First-principles data

H3OCl (space group R3m, rhombohedral) was studied in rVV10, where its calculated band gap equals 4.92 eV.